formula  space group  case  functional  remark  result  lab value
MgP2O6  C2/m, no. 12  -  DFT (LDA)  -  mass per unit volume 3.126 g/cc; average nearest-neighbor distance ⟨d_NN⟩ 1.581 Å; unit-cell parameter a 9.516 Å; unit-cell edge length b 3.482 Å; lattice constant c 5.962 Å; lattice parameter β (conventional cell) 101.4 °  MgP2O6 (amorphous): density 2.43 g/cm³ (melt-quenched glass)
TiSiO4 (100)  Cmmm, no. 65  film thickness 12.6 Å  DFT-PBEsol  -  surface formation energy 0.92 J/m^2  -
ZrMoN2  P-6m2, no. 187  Mo_Zr[0], 36-atom simulation cell, with respect to the elemental phases  rev-vdW-DF2  doubtful: it includes the strain energy of another functional's geometry  formation energy 1.86 eV  -
CoNi2Si6  P-3m1  -  DFT (LDA)  -  electronic DOS in a window of about ±0.4 eV centered on the Fermi energy 0.213 states/eV per atom  -
Si3Ge2Sn (11-20)  P3m1, no. 156  hydrogen-terminated film, 4.0 Å thick  DFT-r2SCAN  -  electron affinity χ 2.82 eV  -
FeCoNi2 (110)  Pmm2, no. 25  film thickness 8.1 Å  DFT-PBE  -  vacuum work function 4.93 eV  -
Si4Ge3C  P-43m, no. 215  -  DFT-PBEsol  -  bulk elastic modulus 100 GPa  -
GaBNP (11-20)  R3m, no. 160  film thickness 9.6 Å  PBE+D4  -  calculated direct gap E_g,dir 0.923 eV  -
Sc2GaN3  Cmc21  (100) surface, 10.7 Å film  DFT-PBEsol  -  electron affinity χ 1.93 eV  -
MgZn3O4 (11-20)  P3m1, no. 156  film thickness 6.5 Å  DFT-r2SCAN  doubtful: it includes the strain energy of another functional's geometry  surface formation energy 1.26 J/m^2  -
L11 NiCu  R-3m  (11-20) surface, 7.4 Å film  optB86b-vdW  doubtful  net spin moment 0.19 μ_B/atom  -
Li4SO  P4/mmm, no. 123  -  DFT (LDA)  -  one-third of the trace of the high-frequency dielectric tensor 3.627; zero-frequency electronic refractive index (directional average) 1.905; birefringence Δn (n_e − n_o) 0.010  -
half-Heusler LuNiSb  F-43m  (110) surface, 6.6 Å film  MACE-MPA-0 (machine-learned potential)  -  surface formation energy 1.15 J/m^2  -
HfTiGa2As2  C2, no. 5  -  DFT-PBEsol  -  cell volume per atom 16.5 Å^3/atom  -
cubic perovskite KMgF3  -  -  PBE0  -  calculated widest gap in the density of states around E_F 10.37 eV; calculated energy gap between occupied and unoccupied states 10.37 eV  -
CsLaZnTe3  Cmcm, no. 63  Vac_La[0], supercell of 36 atoms  DFT-PBE  -  average outward displacement of the defect's nearest neighbors -0.238 Å; maximum host-atom displacement Δr_max 0.427 Å  -
La9Pd4Pt2  P1, no. 1  -  rSCAN  -  calculated energy gap 0.00 eV  -
ReSTe  R3m  sheet, 4 layers  rev-vdW-DF2  doubtful  vacuum work function 4.61 eV  -
Sc2AlN3 (110)  I4/mmm, no. 139  film thickness 6.6 Å  r2SCANh  -  calculated direct gap E_g,dir 1.956 eV  -
Ag3Cu3AlSn  Pm, no. 6  Al_Cu[0] (site 3 of 3), 32-atom simulation cell, with respect to the elemental phases  DFT-PBE  -  formation energy -0.11 eV  -
scheelite-type CaMoO4  I41/a  (001) surface, 5.7 Å film  DFT-PBE  -  VBM depth below vacuum 7.11 eV  -
wurtzite MgTe (10-10)  -  film thickness 4.0 Å  DFT-PBEsol  -  calculated energy gap 2.87 eV  bulk MgTe (β, wurtzite, P63mc): band gap 3.49 eV (direct)
ScGaO3  C2/m  -  SevenNet-0 (machine-learned potential)  -  cell volume per atom 12.2 Å^3/atom  -
WIrO4  Cmmm  (100) surface, 13.1 Å film  DFT-PBEsol  -  average nearest-neighbor distance ⟨d_NN⟩ 1.945 Å; film thickness t from the outermost nuclear positions 12.76 Å; shortest interatomic distance 1.827 Å  -